Compound  Symmetry  System  Functional  Remark  Result  experiment
VSnSe4  P2/m  -  LDA  -  magnetic moment 0.1 Bohr magnetons per atom  -
MnNi6Co  Amm2, no. 38  -  MEAM (force field)  -  B0 186 GPa  -
MoTe2  -  two-dimensional structure, bilayer, one layer rotated by 180°, Te directly above Te  LDA  -  interlayer binding energy of the bilayer 0.089 J/m2  -
In4Sb3P  P-43m  -  r2SCAN+SOC  -  calculated band gap Eg 0.0 eV  -
PdPtGeSi  P21, no. 4  (2+2) SL  GGA-PBE  -  E_f -0.5 eV/atom  -
BiSbSe3  -  two-dimensional structure, bilayer, one layer rotated by 180°, Se directly above Se  r²SCAN  doubtful: it includes the strain energy of another functional's geometry  interlayer binding energy of the bilayer -0.005 J/m2  -
AlGaP2  P-4m2, no. 115  (1+1) SL  GFN1-xTB (tight binding)  -  volume 22 A^3/atom  -
SnS2  -  sheet, two layers, turned 180°, S over S  HSEsol  -  CBM depth below vacuum 5.2 eV  -
Ag2Li4BiSb  P4/mmm  1 + 1 superlattice  PET-MAD-S 1.6 (machine-learned potential)  -  Hill shear modulus 17.06 GPa; Young's modulus E in the Hill approximation 44.53 GPa; Voigt-Reuss-Hill Poisson ratio ν_VRH 0.305; isotropic aggregate VP 3.062 km/s; vt (polycrystal) 1.622 km/s; elastic Debye temperature θD 204.5 K  -
WSSe  -  two-dimensional structure, bilayer, parallel stacking, S over W  PET-OMat-S+D3(BJ) (machine-learned potential)  -  interlayer binding energy of the bilayer 0.531 J/m2  -
Ta6SnSb  Pm-3  1 + 1 superlattice  WC  doubtful  mean density of states in a window of roughly ±0.4 eV centred on EF 0.666 states/eV per atom  -
Ga3PAsSb  Imm2, no. 44  -  GGA-PBEsol  -  E_f -0.2 eV/atom  -
GaSe  -  two-dimensional structure, parallel-stacked bilayer with Se in the hollow position  PBE+D3(BJ)  -  a-axis lattice constant 3.778 Å; mean nearest-neighbour distance 2.468 Å; geometric thickness (center to center of the outermost atoms) 12.79 Å; centre-to-centre interlayer spacing 7.961 Å  -
MnBi2Te4  -  two-dimensional structure, bilayer, one layer rotated by 180°, Te directly above Bi  LDA  doubtful  CBM depth below vacuum 4.6 eV  -
CuAl2S4  -  sheet, two layers, parallel, S over Cu  PBE+D3  -  mean density of states in a window of roughly ±0.2 eV centred on EF 0.303 states/eV per atom; interlayer binding energy of the bilayer 0.769 J/m2  -
InTe  -  two-dimensional structure  PBE+D3  -  CBM depth below vacuum 3.8 eV  -
MoWSi2C4  P3m1, no. 156  (2+2) SL  PBE+SOC  -  mean density of states in a window of roughly ±0.4 eV centred on EF 0.422 states/eV per atom  -
ZrBr2Cl2  P-1  1 + 1 superlattice  LDA  -  volume 28 A^3/atom  -
FeCoPt2B4  Pm, no. 6  -  LDA  -  a-axis lattice constant 3.817 Å; lattice parameter b 3.020 Å; unit-cell edge length c 6.296 Å; D_calc 12.54 g/cc; mean nearest-neighbour distance 1.945 Å; conventional unit cell angle β 90.13 °  -
PtAu  P4/mmm, no. 123  (3+3) SL  GGA-PBE  -  D_calc 19.43 g/cc; mean nearest-neighbour distance 2.822 Å; a-axis lattice constant 2.857 Å; unit-cell edge length c 12.32 Å; average distance from Pt to its 12 nearest neighbors 2.833 Å; average distance from Au to its 12 nearest neighbors 2.912 Å  -
Ce2TeI2  -  sheet, two layers, parallel, I over I  PBE+D3(BJ)  -  magnetic moment 0.5 Bohr magnetons per atom  -
In2AlGaPAs3  R3m, no. 160  (1+1) SL  optB86b-vdW  -  calculated band gap Eg 0.0 eV  -
Ga4Sb3As  Cm, no. 8  -  SCAN  doubtful: it includes the strain energy of another functional's geometry  E_f -0.2 eV/atom  -
NiAs-type NiBi  -  -  GGA-PBEsol  -  mean density of states in a window of roughly ±0.4 eV centred on EF 0.635 states/eV per atom  -
RuIr  P4/nmm  2 + 2 superlattice  GGA-PBE  -  ρ × λ parallel to the c axis 5.004 10⁻¹⁶ Ω m²  -
InGaSeTe  -  sheet  LDA  doubtful  ionization potential 5.1 eV  -
zinc-blende AlAs  F-43m  -  r²SCAN  -  Hill shear modulus 45.26 GPa; Young's modulus E in the Hill approximation 113.4 GPa; C11 117.6 GPa; C12 55.98 GPa; C44 58.56 GPa; Voigt-Reuss-Hill Poisson ratio ν_VRH 0.253  shear modulus = 44 GPa, Young's modulus = 116 GPa, C11 = 119.3 GPa (zinc blende, 300 K), C12 = 57.2 GPa (zinc blende, 300 K), C44 = 59 GPa, Poisson's ratio = 0.27
CaCdCl4  C2/m, no. 12  -  PBE+D3(BJ)  -  CBM effective mass 0.48 mₑ  -
MnRuO3  R3c, no. 161  -  GGA-PBEsol  -  mean density of states in a window of roughly ±0.4 eV centred on EF 0.489 states/eV per atom; DOS spin polarization near EF 64.07 %; maximum local spin moment 3.264 Bohr magnetons  -
GaSb  -  two-dimensional structure, bilayer, 0° twist, Sb atop Sb  LDA  -  electron work function 4.5 eV  -
MgZnCd2O4  P-4m2  1 + 1 superlattice  WC  -  volume 14 A^3/atom  -
In3AlAs4  Cm, no. 8  -  GGA-PBEsol  -  average distance from As to its 4 nearest neighbors 2.592 Å  -